We ran DFT-HSE06 on an Al self-interstitial in aluminum nitride (charge +2, spin 1/2, about C3v symmetry, nucleus: Al with 3 N at 1.83 Å and 6 Al at 2.41 Å, part of the defect and with the most spin) (remark: this charge is never the stable one; the isotropic part lacks core polarization) and found that its ²⁷Al isotropic hyperfine coupling constant is 1030 MHz and its axial hyperfine coupling constant b of ²⁷Al with A∥ = a + 2b is 48.5 MHz.
When C replacing O in alpha-aluminum oxide in No. 167 (charge -1, spin 1/2, about C2 symmetry, nucleus: Al with 6 O at 1.86 to 1.96 Å, 4.67 Å from the atom with the most spin, mean of 2 alike) is calculated with r2SCAN on HSE06 geometries (remark: the isotropic part lacks core polarization), the ²⁷Al isotropic hyperfine coupling constant is 10.0 MHz and the axial hyperfine coupling constant b of ²⁷Al with A∥ = a + 2b is 1.02 MHz.